Simulation summary

[PET-OMat-S (machine-learned potential)] rhombohedral Bi2 Cu1 O6 Ru1 (#146) (remark: not the ground state; without LO-TO splitting): highest phonon wavenumber at q = 0 (without LO–TO splitting) = 575 1/cm
[MACE-MPA-0 (machine-learned potential)] Rb2In2PbSn (P4mm), +3.6% shear strain between [001] and [110]: frequency of the lowest Γ-point optical mode (negative values denote imaginary frequencies) = 41.39 1/cm